Simulation summary

compound, space group, system, theory, result, observed
ordered In0.75Ga0.25S, Cm, -, r²SCAN+D3(BJ), harmonic mean of the directional hole effective masses 0.364 m₀; Voigt–Reuss–Hill shear modulus 18.02 GPa; modulus of elasticity (Hill average) 45.70 GPa; mixing energy relative to GaS and InS in the R-3m structure 18.75 meV per atom; polycrystalline Poisson's ratio ν (Hill average) 0.268, -
SnGe15, Cm, -, HSE06, computed occupied-unoccupied gap 0.102 eV, -
silver tetrabromomercurate (Ag2HgBr4), I-42m, "Se_{Br} center, 1 in 20", HSE06, computed width of the largest electronic gap close to EF 1.286 eV; computed occupied-unoccupied gap 1.067 eV; net μ_spin per cell 1 μB; largest local magnetic moment (spin contribution) 0.448 μB, -
copper germanide (Cu3Ge), Pm-3m, "(311) surface plane, 4.4 Å film", GAM, vacuum work function 4.22 eV, "Cu3Ge (Pmmn): work function 4.47 eV (epitaxial film on sapphire, average value, Kelvin probe force microscopy)"
AlBPSb, P3m1, -, HSE06, computed bandgap 1.28 eV, -
Mg2YSi2, P2/m, "As_{Si} center, 1 in 12", r2SCAN, ΔE_sub -0.66 eV, -
Sc4Au3Ge, R-3m, -, PBEsol, formation enthalpy -0.81 eV/atom, -
GeC, P42/mnm, -, r2SCAN, "C44 130.5 GPa; hardness (Vickers, empirical estimate) 19.56 GPa; transverse acoustic velocity vT in polycrystalline form 4.805 km s⁻¹; θD^el 680.2 K", -